- CaYCuAg (F-43m): r²SCAN imaginary part of the interband dielectric function at 0.5 eV 55, imaginary part of the interband dielectric function at 0.75 eV 20, imaginary part of the interband dielectric function at 1 eV 8.4, imaginary part of the interband dielectric function at 1.25 eV 4.5, imaginary part of the interband dielectric function at 1.5 eV 3.8, imaginary part of the interband dielectric function at 2 eV 6.0
- BaMgPtGe₂ (I4̄m2): r²SCAN Ba-5d N(EF) per eV per Ba atom 0.36, Pt-5d N(EF) per eV per Pt atom 0.34, Ge-4s N(EF) per eV per Ge atom 0.037, Ge-4p N(EF) per eV per Ge atom 0.42